crystal & case & method & remark & integral reaction energy at this coverage, averaged from zero coverage [eV] \\
\hline
3.3 Cl atoms nm⁻² on initially bare Si₀.₅Ge₀.₅(100) with p(2×2) buckled dimers & reaction HCl(g) → Cl(surface) + 1/2 H2(g), 1.23 nm² supercell & RPBE//r²SCAN+rVV10 & r2SCAN+rVV10 missed its lab check on metals; one random arrangement of the alloy & -1.26 \\